DFT results

| crystal | symmetry | theory | result |
|---|---|---|---|
| CuTi5 | No. 123 | PBEsol | single-crystal elastic constant C33 157.3 GPa; single-crystal elastic constant C44 74.91 GPa; unscreened plasma energy averaged over polarisation directions 3.505 eV; ab-plane unscreened plasma frequency 3.817 eV; Drude ħω_p (c-axis component) 2.778 eV; orientationally averaged ρλ figure of merit 11.02 10⁻¹⁶ Ω m² |
| Y2La3Mg | No. 123 | PBEsol | single-crystal elastic constant C33 41.64 GPa; single-crystal elastic constant C44 29.40 GPa; unscreened plasma energy averaged over polarisation directions 3.400 eV; ab-plane unscreened plasma frequency 3.732 eV; Drude ħω_p (c-axis component) 2.610 eV; orientationally averaged ρλ figure of merit 15.34 10⁻¹⁶ Ω m² |
| FrBiCl6 | R-3 | SOGGA | single-crystal elastic constant C33 23.09 GPa; single-crystal elastic constant C44 2.06 GPa; VRH Poisson's ratio 0.318; longitudinal sound speed in the polycrystalline material 1.677 km s⁻¹; shear sound speed (polycrystalline) 0.867 km s⁻¹; elastic-constant Debye temperature TD 91.77 K |
| In2Cd5S8 | No. 119 | PBEsol | single-crystal elastic constant C33 57.84 GPa; single-crystal elastic constant C44 26.15 GPa; ω_max(Γ) of the simulation cell 316.0 cm^-1; VRH Poisson's ratio 0.332; longitudinal sound speed in the polycrystalline material 3.814 km s⁻¹; shear sound speed (polycrystalline) 1.912 km s⁻¹ |
| indium orthophosphate | No. 82 | SG4 | single-crystal elastic constant C33 25.73 GPa; single-crystal elastic constant C44 10.70 GPa; VRH Poisson's ratio 0.255; longitudinal sound speed in the polycrystalline material 3.013 km s⁻¹; shear sound speed (polycrystalline) 1.728 km s⁻¹; elastic-constant Debye temperature TD 218.9 K |
| BaPtZn3 | I4mm | PBEsol | single-crystal elastic constant C33 88.73 GPa; single-crystal elastic constant C44 26.94 GPa; unscreened plasma energy averaged over polarisation directions 5.058 eV; ab-plane unscreened plasma frequency 5.545 eV; Drude ħω_p (c-axis component) 3.906 eV; orientationally averaged ρλ figure of merit 13.33 10⁻¹⁶ Ω m² |
| In3RhPd2 | No. 164 | PBEsol | single-crystal elastic constant C33 244.2 GPa; single-crystal elastic constant C44 27.88 GPa; VRH Poisson's ratio 0.406; longitudinal sound speed in the polycrystalline material 4.194 km s⁻¹; shear sound speed (polycrystalline) 1.671 km s⁻¹; elastic-constant Debye temperature TD 220.0 K |
| NiW2Ta3 | No. 123 | PBEsol | single-crystal elastic constant C33 364.2 GPa; single-crystal elastic constant C44 63.01 GPa; VRH Poisson's ratio 0.365; longitudinal sound speed in the polycrystalline material 4.480 km s⁻¹; shear sound speed (polycrystalline) 2.065 km s⁻¹; elastic-constant Debye temperature TD 276.1 K |
| Ti5S2Se6Te2 | No. 156 | rVV10 | single-crystal elastic constant C33 41.93 GPa; single-crystal elastic constant C44 11.57 GPa; VRH Poisson's ratio 0.257 |
| Zn2V2C | No. 166 | PBEsol | single-crystal elastic constant C33 235.0 GPa; single-crystal elastic constant C44 32.85 GPa; unscreened plasma energy averaged over polarisation directions 3.017 eV; ab-plane unscreened plasma frequency 3.071 eV; Drude ħω_p (c-axis component) 2.906 eV; orientationally averaged ρλ figure of merit 15.13 10⁻¹⁶ Ω m² |
| ZrTiFe2 | P4/mmm | PBEsol | single-crystal elastic constant C33 345.8 GPa; single-crystal elastic constant C44 55.50 GPa; VRH Poisson's ratio 0.325; longitudinal sound speed in the polycrystalline material 6.185 km s⁻¹; shear sound speed (polycrystalline) 3.152 km s⁻¹; elastic-constant Debye temperature TD 438.1 K |
| MgZnPt2Sr | No. 119 | PBEsol | single-crystal elastic constant C33 142.9 GPa; single-crystal elastic constant C44 33.22 GPa; unscreened plasma energy averaged over polarisation directions 4.886 eV; ab-plane unscreened plasma frequency 4.409 eV; Drude ħω_p (c-axis component) 5.723 eV; orientationally averaged ρλ figure of merit 15.35 10⁻¹⁶ Ω m² |
| AlInEuGe2 | No. 156 | HSE06 | single-crystal elastic constant C33 80.98 GPa; single-crystal elastic constant C44 27.22 GPa; highest spin magnetic moment among all atomic sites 6.963 μ_B; VRH Poisson's ratio 0.244; longitudinal sound speed in the polycrystalline material 4.019 km s⁻¹; shear sound speed (polycrystalline) 2.338 km s⁻¹ |
| Ti3SSe5 | No. 156 | r2SCAN+rVV10 | single-crystal elastic constant C33 38.49 GPa; single-crystal elastic constant C44 13.36 GPa; VRH Poisson's ratio 0.218 |
| Al2In2PSb3 | No. 160 | PBEsol | single-crystal elastic constant C33 102.5 GPa; single-crystal elastic constant C44 22.01 GPa; VRH Poisson's ratio 0.297; hardness (Vickers, empirical estimate) 3.654 GPa; longitudinal sound speed in the polycrystalline material 4.182 km s⁻¹; shear sound speed (polycrystalline) 2.245 km s⁻¹ |
| Al5P3Sb2 | I-4m2 | PBEsol | single-crystal elastic constant C33 100.1 GPa; single-crystal elastic constant C44 45.67 GPa; VRH Poisson's ratio 0.280; hardness (Vickers, empirical estimate) 5.546 GPa; longitudinal sound speed in the polycrystalline material 6.023 km s⁻¹; shear sound speed (polycrystalline) 3.329 km s⁻¹ |
| SnZr6Mg | No. 187 | PBEsol | single-crystal elastic constant C33 183.1 GPa; single-crystal elastic constant C44 40.85 GPa; VRH Poisson's ratio 0.303; longitudinal sound speed in the polycrystalline material 4.885 km s⁻¹; shear sound speed (polycrystalline) 2.599 km s⁻¹; elastic-constant Debye temperature TD 310.5 K |
| Ca2Rh3Zn | R-3m | PBEsol | single-crystal elastic constant C33 196.6 GPa; single-crystal elastic constant C44 38.11 GPa; VRH Poisson's ratio 0.333; longitudinal sound speed in the polycrystalline material 4.948 km s⁻¹; shear sound speed (polycrystalline) 2.478 km s⁻¹; elastic-constant Debye temperature TD 320.2 K |
| ScIr2Al3 | P6/mmm | PBEsol | single-crystal elastic constant C33 383.8 GPa; single-crystal elastic constant C44 87.17 GPa; unscreened plasma energy averaged over polarisation directions 5.053 eV; ab-plane unscreened plasma frequency 3.891 eV; Drude ħω_p (c-axis component) 6.806 eV; orientationally averaged ρλ figure of merit 11.42 10⁻¹⁶ Ω m² |
| Cd3HgZn2Te6 | P3m1 | PBEsol | single-crystal elastic constant C33 76.79 GPa; single-crystal elastic constant C44 14.36 GPa; VRH Poisson's ratio 0.334; longitudinal sound speed in the polycrystalline material 3.248 km s⁻¹; shear sound speed (polycrystalline) 1.622 km s⁻¹; elastic-constant Debye temperature TD 170.5 K |
| La3Te2S | No. 164 | HISS | single-crystal elastic constant C33 87.05 GPa; single-crystal elastic constant C44 53.35 GPa; VRH Poisson's ratio 0.311; longitudinal sound speed in the polycrystalline material 4.116 km s⁻¹; shear sound speed (polycrystalline) 2.157 km s⁻¹; elastic-constant Debye temperature TD 229.4 K |
| Ag2ScSi2 | No. 139 | PBEsol | single-crystal elastic constant C33 194.3 GPa; single-crystal elastic constant C44 47.46 GPa; VRH Poisson's ratio 0.340; longitudinal sound speed in the polycrystalline material 5.272 km s⁻¹; shear sound speed (polycrystalline) 2.596 km s⁻¹; elastic-constant Debye temperature TD 337.6 K |
| TaLiN2 | No. 122 | PBEsol | single-crystal elastic constant C33 150.8 GPa; single-crystal elastic constant C44 59.14 GPa; VRH Poisson's ratio 0.267; longitudinal sound speed in the polycrystalline material 4.441 km s⁻¹; shear sound speed (polycrystalline) 2.503 km s⁻¹; elastic-constant Debye temperature TD 353.0 K |
| Ti2PtS3Se3 | P3m1 | rVV10 | single-crystal elastic constant C33 37.36 GPa; single-crystal elastic constant C44 12.89 GPa; VRH Poisson's ratio 0.260 |